HSE06 hybrid DFT run on Ca2MgGa3 in R-3m finished: ΔH_f = -0.39 eV per atom
HSE06 hybrid DFT run on PdMoV2 in P4/mmm finished: ΔH_f = -0.12 eV per atom
DFT (PBEsol) run on SnCdSe2 in P4/mmm finished: ΔH_f = -0.45 eV per atom
r²SCAN+SOC run on MgLiFrTeSe in C2221 finished: ΔH_f = -1.36 eV per atom